## NbCo2Zn (Fm-3m), -1.2% biaxial strain in the (001) plane
DFT (PBEsol) results
magnetic moment: 0.22 Bohr magnetons per atom

## LuCu4In (F-43m), +1.2% biaxial strain in the (001) plane
DFT (r2SCAN) results
volume: 15.1 A^3/atom

## Ba3SiO (Imma)
DFT (r2SCAN) results
wavenumber of the lowest-lying optical phonon at the Brillouin zone centre (negative if imaginary): 12.52 1/cm

## SiC (Cmmm), at 6 GPa
GFN1-xTB (tight binding) results
wavenumber of the lowest-lying optical phonon at the Brillouin zone centre (negative if imaginary): 229.5 1/cm

## AlB2P2Sb (P3m1)
SevenNet-l3i5 (machine-learned potential) results
remark: without LO-TO splitting
highest phonon wavenumber at q = 0 (without LO–TO splitting): 653 1/cm

## Ca2PtO4 (Cmmm)
DFT (PBEsol) results
elastic-constant Debye temperature TD: 413.8 K

## MgCdInBi (Pmmm)
DFT-LDA results
bulk elastic modulus: 52 GPa

## HfTaTi2N2 (Pm)
DFT (PBEsol) results
remark: without LO-TO splitting
highest phonon wavenumber at q = 0 (without LO–TO splitting): 606 1/cm